Computed values

formula & symmetry & case & method & remark & result \\
\hline
karrooite (MgTi2O5) & Cmcm & Ir substituting for Ti, 1 in 12 & r²SCAN & - & cell spin magnetic moment 1 μB; largest single-site spin moment (m_max) 0.524 μB \\
ScPd6Ga2 & C2/m & (100) surface, 7.6 Å film & HISS & doubtful: it includes the strain energy of another functional's geometry & surface energy 1.5 J/m² \\
TiIrCoAl(110) surface & P4mm & t_film = 10.6 Å & r²SCAN & - & average nearest-neighbour interatomic distance 2.486 Å; slab thickness between the outermost nuclei 8.764 Å; minimum distance between any two atoms 2.299 Å \\
TiSnS2Se2 & Cm & P on the S site (site 3 of 3), 1 out of 12 & GGA-PBEsol & - & density of states within about 0.4 eV of the Fermi energy 0.317 states/eV per atom \\